Computed values

- Ru(cod)(CO)3 adsorbed on Ru(0001), cod: 1,5-cyclooctadiene: rev-vdW-DF2 (remark: a ligand is bound by another atom than usual) max. C-O bond length (adsorbate) 1.25 Å
- gas-phase dissociative electron attachment e⁻ + GaMe2Ph → GaMePh⁻ + CH3: r²SCAN-D4//ωB97X-D3(BJ) (remark: not checked against measurements) thermochemical threshold at 0 K 1.86 eV
- o-Hf0.5Zr0.5O2 (Pca2₁, polar) with 1.56% of O sites vacant and uncompensated, σ = 0, single SQS configuration, Hf16Zr16O63: GGA-PBEsol (remark: not checked against measurements) orientationally averaged static dielectric constant, clamped cell 24.2, mean optical dielectric constant 5.55, static dielectric constant along the long a axis at fixed strain 21.4, ε_22^S (static) 26.6, static k value along the polar c axis at fixed strain 24.6
- acid hydrolysis of the Si–C bond in Si(CH2SiH3)2F-CH2SiH3 (a cluster model of SiC or SiCO) by H3O⁺ in aqueous solution, direct mechanism with no adduct intermediate, 3 additional explicit waters, etchant concentration 1 mol/L: ωB97M-V/C-PCM//B3LYP-D4 (remark: this method missed its lab check; probably too high, as the hydronium must stay beside the bond) free energy of activation ΔG_act (25 °C, max. rise from reactants or any prior minimum) 175.1 kJ/mol, log10(k_Eyring/s⁻¹) per bond at 25 °C with 1 mol/L etchant -17.9
- BaSnO3 with the perovskite structure, (110) film at +2% biaxial strain, space group Cmmm: r²SCAN+rVV10 (remark: not checked against measurements) average Ba bond length 2.940 Å, shortest bond distance involving barium 2.880 Å, effective number of nearest neighbors around Ba 12.0, largest deviation of Ba from its ideal lattice site 0.00 Å, average Sn bond length 2.079 Å, shortest bond distance involving tin 2.069 Å
- single N-for-O substitution in amorphous-phase InGaZnO4, site-averaged: r²SCAN (remark: a learned potential made the glass; not checked against measurements, and a related check on crystals missed) ΔE for filling V_O with ½N2 (q = 0 → -1, E_F = E_CBM, negative if favorable) 0.33 eV, ΔE for filling V_O with ½N2 (q = +2 → -1, E_F = E_CBM, negative if favorable) 0.64 eV
- Si dangling bond backed by two C and one N near the nitrided SiO$_2$/4H-SiC(11$\bar{2}$0) interface, 0.6 Å into the 4H-SiC from interface 2, total charge 0, reaction: Si• + H2O → Si-OH + H: RPBE + transition-state theory with a kT/h prefactor (remark: one path at one site in one model; the bonds that change differ from those named; an end point may not be fully relaxed; the reactants have a lower arrangement; not checked against measurements) log10(k_forward [s⁻¹]), ZPE included, at 125 °C 5.0, log10(k_forward [s⁻¹]), ZPE included, at 400 °C 8.5
- Cu2O(100) with 5.6 bridging OH per nm² (a model of copper's native oxide), carrying the product of O-H* + Ru(PhEt)(Et-chd) → O-Ru(PhEt)(Et-chd·H)*, H2 adsorbed, in-plane cell area 1.43 nm²: rev-vdW-DF2//r²SCAN+rVV10 (remark: not checked against measurements) molecular adsorption energy (negative if bound) -0.09 eV